DFT results

When RuF4 adsorbed on C-precovered (7.4 nm⁻²) Al-terminated RuAl(100) (supercell area of 1.07 nm²) is calculated with rev-vdW-DF2 (remark: the surface itself rearranges; the layer rearranges into a lower form than its reference; the layer has a lower arrangement that the search missed; the search may have missed a lower arrangement of the layer), the minimum adsorbate–surface Ru–Al distance is 2.77 Å, the minimum adsorbate–surface F–Al distance is 1.78 Å and the maximum Ru–F bond distance in the adsorbate is 2.15 Å.